DFT results

## Sc5Se5Si (space group C2/m)
OFR2 results
density of states within about 0.4 eV of the Fermi energy: 0.250 states/eV per atom

## As2O8SrZr (space group C2/m), Sn substitutional on As, sublattice concentration 1/6
GGA-PBEsol results
calculated maximum bandgap in the neighbourhood of the Fermi energy: 3.022 eV
calculated HOMO-LUMO energy gap ΔE_HL: 0.539 eV